Computed values

HSE06 ΔSCF on r²SCAN geometries gives Y on Zr's site next to Y on Zr's site in HfZrO4 in Pc (polar orthorhombic phase, Hf and Zr in alternate (001) planes, charge 0, atom: Y with 8 O at 2.11 to 2.91 Å, part of the defect) (remark: such values missed their lab check, which had only other elements) a core-level Y 3d binding-energy shift (relative to Y on Hf's site at charge -1) of 0.30 eV.
HSE06 ΔSCF on r²SCAN geometries predicts that the Si(Al)–Y(Al) center in wurtzite AlN in P6₃mc (charge +1, atom: Y with 5 N at 2.15 to 2.88 Å, part of the defect) (remark: such values missed their lab check, which had only other elements) has a core-level Y 3d binding-energy shift (relative to Y on Al's site at charge 0) of 0.60 eV.